Simulation summary

RPBE on rescaled PBEsol geometries run on Ir (Fm-3m, cubic), solute Ru on the (111) surface, unreconstructed, with the B step (close-packed, with a triangular microfacet), on the vicinal (332) surface with terraces 12.5 Å wide, one Ru per 8.1 Å of step, with Ru as an adatom on the terrace, in an hcp hollow finished: local magnetic moment on Ru = 0.9 μ_B